Computed values

Compound, Symmetry, System, Method, Remark, Isotropic ¹¹B hyperfine coupling constant [MHz], b(¹¹B) (A∥ = a + 2b) [MHz]
BN, F-43m, "Be on B's site next to a vacancy of N, charge +1, spin 1/2, about C3v symmetry, nucleus: B with 3 N at 1.49 Å, with the most spin, mean of 3 alike", hybrid DFT (HSE06), in a test radical the isotropic part was over 25% off the all-electron value, 14.7, 11.1